DFT results

trigonal Y₂NiPt₃Ga₂ (P3m1, trigonal) | DFT-r2SCAN | Fermi-level density of states: 0.49 per eV per atom
Sr2Ag3ZnIn4 (P-4m2) | DFT-r2SCAN | Fermi-level density of states: 0.45 per eV per atom
orthorhombic ScNiP (Pnma, orthorhombic) | DFT-r2SCAN | Fermi-level density of states: 0.050 per eV per atom
PdCu3Al2 (C2/m) | DFT-r2SCAN | Fermi-level density of states: 0.30 per eV per atom
orthorhombic Mo₂AsP (Imm2, orthorhombic) | DFT-r2SCAN | Fermi-level density of states: 0.64 per eV per atom
TaNiIr (C2/m) | DFT-r2SCAN | Fermi-level density of states: 0.54 per eV per atom
trigonal ScPd₂AgGa₂ (P3̄m1, trigonal) | DFT-r2SCAN | Fermi-level density of states: 0.42 per eV per atom
orthorhombic La₃Ir₄Si₄ (Immm, orthorhombic) | DFT-r2SCAN | Fermi-level density of states: 0.50 per eV per atom
hexagonal LaNi₂Ge (P6₃/mmc, hexagonal) | DFT-r2SCAN | Fermi-level density of states: 0.63 per eV per atom
tetragonal Ni₆SnSi (P4/mmm, tetragonal) | DFT-r2SCAN | Fermi-level density of states: 0.48 per eV per atom
trigonal Sr₃Fe₂TiO₉ (P3̄m1, trigonal) | r²SCAN+U | Fermi-level density of states: 0.073 per eV per atom
orthorhombic ZrCuGaAl (Pmmm, orthorhombic) | DFT-r2SCAN | Fermi-level density of states: 0.33 per eV per atom
tetragonal La₂MgCo₂ (P4/mbm, tetragonal) | DFT-r2SCAN | Fermi-level density of states: 0.59 per eV per atom
VNiPt3 (C2/c) | DFT-r2SCAN | Fermi-level density of states: 1.04 per eV per atom
hexagonal YScRu (P6̄2m, hexagonal) | DFT-r2SCAN | Fermi-level density of states: 0.24 per eV per atom
orthorhombic Rh₆CuIn₅ (Cmmm, orthorhombic) | DFT-r2SCAN | Fermi-level density of states: 0.21 per eV per atom
TaVMo14 (Cmmm) | DFT-r2SCAN | Fermi-level density of states: 0.48 per eV per atom
monoclinic Hf₄Ta₂Zn₃C₃ (C2/c, monoclinic) | DFT-r2SCAN | Fermi-level density of states: 0.34 per eV per atom
tetragonal Sc₅Mg₂Pt₂In (P4/mbm, tetragonal) | DFT-r2SCAN | Fermi-level density of states: 0.73 per eV per atom
orthorhombic Ca₂Co₇P₄ (Pmn2₁, orthorhombic) | DFT-r2SCAN | Fermi-level density of states: 0.51 per eV per atom
orthorhombic CrMnP₂ (Pmc2₁, orthorhombic) | DFT-r2SCAN | Fermi-level density of states: 0.46 per eV per atom
monoclinic YCu₂As₂O₄Se₂ (C2/m, monoclinic) | DFT-r2SCAN | Fermi-level density of states: 0.23 per eV per atom
TiZn6Al (Cmmm) | DFT-r2SCAN | Fermi-level density of states: 0.28 per eV per atom
SrPd2AuGe (P4/nmm) | DFT-r2SCAN | Fermi-level density of states: 0.38 per eV per atom
tetragonal Sc₅In₂Si (I4/mcm, tetragonal) | DFT-r2SCAN | Fermi-level density of states: 0.86 per eV per atom
orthorhombic CaAl (Cmcm, orthorhombic) | DFT-r2SCAN | Fermi-level density of states: 0.44 per eV per atom
tetragonal LaNiRuAs₂ (P4/nmm, tetragonal) | DFT-r2SCAN | Fermi-level density of states: 0.67 per eV per atom
hexagonal La₃PtIn₃Ge₂ (P6̄2m, hexagonal) | DFT-r2SCAN | Fermi-level density of states: 0.46 per eV per atom
tetragonal MgRh₅Ga₄ (P4/mmm, tetragonal) | DFT-r2SCAN | Fermi-level density of states: 0.19 per eV per atom
TiOsP (P-62m) | DFT-r2SCAN | Fermi-level density of states: 0.80 per eV per atom
monoclinic Sr₃RuC₄ (C2/m, monoclinic) | DFT-r2SCAN | Fermi-level density of states: 0.12 per eV per atom
hexagonal ScAuGe (P6₃mc, hexagonal) | DFT-r2SCAN | Fermi-level density of states: 0.14 per eV per atom